First-principles data

r2SCAN+rVV10 gives the band of the rock of CH3 bonded to N (mixed with the antisymmetric N-C stretch of CH3 bonded to N; torsion of OH bonded to Si; the 2nd highest in wavenumber of 3 such; 8 modes per cell) at the reacting site after the step Zr-O-H* + Hf(NMe2)4 → Zr-O-Hf(NMe2)3* + HNMe2 (earlier: ZrCl4 binds at O-H and loses Cl as HCl, then H2O replaces the grafted group's Cl with OH, releasing HCl (three times)) on α-cristobalite SiO2(101) slab bearing 4.9 single silanols (≡Si-OH) per square nanometer of surface (1.6 nm² cell) (remark: not checked against measurements; the product may have lower forms) an infrared intensity (per cell, field normal to the surface) of 7.8 km/mol.